First-principles data

HSE06 run on ScSCl [Pmmn] finished: calculated bandgap energy = 3.1 eV
r2SCAN run on Na5Hf2F13 [C2/m] finished: net spin moment = 0.0 μB/atom
r²SCAN+rVV10 run on NaLiSn [P6_3/mmc] finished: calculated bandgap energy = 0.0 eV
r²SCAN+rVV10 run on 1T-ZrS2 finished: net spin moment = 0.0 μB/atom
r2SCAN run on LiLaAg2P2 [P-3m1] finished: E_f = -0.8 eV per atom
r2SCAN run on LiSc2F7 [P4/mbm] finished: E_f = -4.0 eV per atom
a calculation of effective masses (r²SCAN on HSE06's structure, without spin-orbit coupling) run on Ag2CO3 [P21/m] (remark: or more) finished: effective hole mass m_h* along the direction of largest mass = 50 m_0
r²SCAN+rVV10 run on Hg2Zn2(SO4)3 [C2/c] finished: ρ_calc = 5.46 g/cm³, decomposition energy ΔE_d (compound minus competing phases) = 33 meV/atom, crystal binding energy relative to isolated atoms = 3.93 eV per atom
HSE06 run on TlICl [C2/c] finished: calculated smallest valence-to-conduction band separation at the same k-point = 2.10 eV
r²SCAN, harmonic run on LaIr2Ge2 [P4/nmm], element: Ge finished: one-dimensional root-mean-square displacement of germanium at 298 K from r2SCAN = 0.075 Å
phonons alone in PBEsol, at 300 K run on TaRe2Al [Fm-3m] finished: electron λ_mfp(300 K) = 6.5 nm
r²SCAN+rVV10 run on Zr2Si [I4/mcm] finished: net spin moment = 0.0 μB/atom
r2SCAN run on Ni5Be4Si3 [R-3m] finished: resistivity ρ at 300 K = 7 μΩ cm
r²SCAN+rVV10 run on ZrNBr [P4/nmm] finished: net spin moment = 0.0 μB/atom
r2SCAN run on cubic perovskite CsCaCl3 finished: cell volume per atom = 32 Å³ per atom
PBEsol run on RuRhAl2 [Fm-3m] finished: minimum eigenvalue of the electron-phonon resistivity tensor ρ_e-ph at room temperature = 2.84 μΩ cm, electrical resistivity anisotropy ratio (max/min) = 1.00, electron-phonon resistivity at 77 K in the Ziman approximation = 0.30 μΩ cm, phonon-limited temperature coefficient of resistivity α (300 K) = 0.39 % per K, Drude relaxation time at room temperature = 43.5 fs, plasma frequency (PBEsol) = 6.29 eV